Q: What does DFT (PBEsol) give for the band of the antisymmetric Si-C stretch of CH3 bonded to Si (mixed with the rock of CH3 bonded to Si; skeletal bend at Si bonded to two C, N and O; one mode per cell) at the reacting site after the step O-H* + SiMe3(NC4H8) → O-SiMe2(NC4H8)* + CH4 on α-cristobalite SiO2(101) slab bearing 4.9 single silanols (≡Si-OH) per square nanometer of surface (computational cell 1.6 nm² in area) (remark: not checked against measurements; the product may have lower forms)?
A: The IIR per cell (E ⊥ surface) is 2.2 km/mol.